Simulation summary

Electrons as charge carriers in AgP15 [P-1] was studied in r2SCAN with spin–orbit coupling (remark: The undoped crystal's own electrons and holes change the coefficient by 10 μV/K or more up to 10¹⁸ per cm³ at 900 K, and the second set's often at heavier doping and lower temperature too. Those values hang on the gap, and on giving electrons and holes the same relaxation time. r2SCAN usually makes a gap too narrow. HSE06 gives these bands a gap of 1.64 eV), where its largest ratio of power factor to scattering time at 300 K equals 8.4 ×10¹⁰ W/(m K² s), its largest ratio of power factor to scattering time at 600 K equals 19 ×10¹⁰ W/(m K² s) and its largest ratio of power factor to scattering time at 900 K equals 26 ×10¹⁰ W/(m K² s). Within r2SCAN, Hf2TiNi2Rh2As4 [Pm] is found to have a maximum phonon frequency of 299 cm-1, an average phonon frequency ⟨ω⟩ of 168 cm-1, a Debye temperature ΘD based on the mean phonon frequency ⟨ω⟩ of 323 K, a largest gap in the vibrational density of states (VDOS) of 8 cm-1, a zero-point energy of 31.3 meV per atom and a specific heat at constant volume at 298 K of 0.251 J g⁻¹ K⁻¹. Within HSE06 with spin–orbit coupling, electrons as charge carriers in scheelite-type sodium perrhenate is found to have a Seebeck coefficient (1e+18 cm⁻³ doping, 900 K) of -767 μV K⁻¹, a Seebeck coefficient (1e+19 cm⁻³ doping, 900 K) of -568 μV K⁻¹, a Seebeck coefficient (1e+20 cm⁻³ doping, 900 K) of -370 μV K⁻¹ and a Seebeck coefficient (1e+21 cm⁻³ doping, 900 K) of -179 μV K⁻¹. Within r2SCAN, BaIrIn2 [Cmcm] is found to have a mean Ba on-site force constant of 59 N/m, a mean Ir on-site force constant of 99 N/m and a mean In on-site force constant of 91 N/m.